First-principles data

Formula; Symmetry; Case; Theory; Remark; Result
gas-phase reaction Mo(cyclo[CH2CHCHCHCHCHCH])(CO)2 + SiH3OH → MoH(cyclo[CH2CHCHCHCHCHCH])(OSiH3)(CO)2; -; "second reactant: a molecular model of a lone silanol, in its smallest model; surface modeled: silica"; ωB97M-V//ωB97X-D3(BJ); not checked against measurements; singlet TS enthalpy relative to isolated reactants (T = 298 K) 2.5 kJ/mol
β-Ga2O3 (C2/m) with 8.33% Ti occupancy of the Ga sublattice (N_Ti = 3.2×10²¹ cm⁻³); -; periodic supercell, dopant charge state q = 0, site next to 6 O, undoped r2SCAN cell parameters, SOC not included; HSE06 on r2SCAN geometries; not checked against measurements; "mean energy of the second-lowest minority-spin Ti d level in the conduction band (above the valence band edge) 7.54 eV; bottom of the second-lowest minority-spin Ti d level in the conduction band (above the valence band edge) 7.41 eV; top of the second-lowest minority-spin Ti d level in the conduction band (above the valence band edge) 7.81 eV; filling of the second-lowest minority-spin Ti d level in the conduction band 0.0 %; share on Ti of the second-lowest minority-spin Ti d level in the conduction band 62 %"
gas-phase electron-impact dissociative ionization InCl2(OH2) + e⁻ → Cl⁺ + InCl(OH2) + 2e⁻; -; -; PBE0-D3(BJ)//ωB97X-D3(BJ); not checked against measurements; thermodynamic energy threshold E_thr at 0 K 15.12 eV
AlAs; F-43m; C on Al's site at the antiphase boundary on (110), after sliding sideways from the ideal structure, charge +1; HSE06 on r2SCAN geometries; "not checked against measurements; the reference site may not be converged"; ΔE_seg (site adjacent to the fault plane, nearest position, negative = segregation favored) -1.574 eV
regular O atom near the amorphous Al2O3/bixbyite In2O3(001) heterojunction; -; 3.1 Å into the amorphous Al2O3 from interface 2, total charge +1, reaction: O-H → H on another O, sought towards the channel's middle; HISS; "one path at one site in one model; may include a change elsewhere in the stack; not checked against measurements"; Ea (forward) 0.73 eV
low quartz (SiO2); -; Ge–O defect pair (Ge(Si)–O(i)), charge 0, atom: O with 1 O at 1.48 Å and 1 Si at 1.66 Å, part of the defect; HSE06 ΔSCF on r2SCAN geometries; such values missed their lab check; ΔEB(O 1s) relative to the perfect crystal 1.00 eV
gaseous BCl2(NMe2); -; name: dichloro(dimethylamino)borane; B2GP-PLYP-D3(BJ)//ωB97X-D3(BJ); "not checked against measurements; the ion is at best metastable; a dipole-bound anion wouldn't show in this basis"; EA (adiabatic) -0.67 eV
Cu; Fm-3m; Al_Cu-H_i pair, 108-site supercell, pair separation 4.00 Å, 1 common host neighbor, H coordinated by 6 Cu; r2SCAN; not checked against measurements; binding energy of the complex (positive if association is favoured) 0.003 eV
interstitial O2 molecule in amorphous In-Ga-Zn oxide (In:Ga:Zn = 4:1:1); -; charge -1, as a superoxide ion, with O bonded to In at 2.29 Å, Zn at 2.48 Å, and O bonded to In at 2.24 Å, Zn at 2.27 Å, In at 2.50 Å; r2SCAN; a learned potential made the glass; "internuclear separation of the bonded O–O pair 1.334 angstrom; harmonic wavenumber of the highest localised defect vibration (host immobilised) 1120 cm-1; mean QTAIM charge of those O atoms -0.42 e"
monoclinic ZrO2; P21/c; native Zr interstitial (Zr(i)), charge -1, spin 1/2, about C1 symmetry, nucleus: O with 4 Zr at 2.10 to 2.30 Å, 2.21 Å from the atom with the most spin; PBEsol on HSE06 geometries; -; "¹⁷O A_iso -9.21 MHz; anisotropic ¹⁷O hyperfine coupling constant b (A∥ = a + 2b) -3.59 MHz; ¹⁷O NQCC -0.88 MHz; net unpaired spin inside the atomic Voronoi polyhedron 0.047 electrons"
SiH2Cl2 on GaN(0001) with 75% of top Ga sites capped by NH2 and 25% by NH3; -; not dissociated, surface concentration 0.95E14 cm-2; r2SCAN+rVV10; the slab has an unscreened polarization field; "surface distortion energy 0.01 eV; molecular deformation energy on adsorption 0.00 eV; interaction energy between the distorted adsorbate and distorted surface -0.39 eV; adsorption energy contribution from nonlocal vdW correlation -0.23 eV; ΔZPE_ads 0.01 eV; maximum adsorbate vibrational wavenumber (harmonic approximation) 2285 cm-1"
4H-SiC; P63mc; substitutional Fe on the Si site (Fe(Si)), 4H host, h site of the Si sublattice, -1 charge state, spin-5/2, near-C3v symmetry; DD-PBE0 on HSE06 geometries; -; "total spin population on the C atoms 0.86 electrons; total spin population on the Fe atoms 3.83 electrons; total spin population on the Si atoms 0.31 electrons"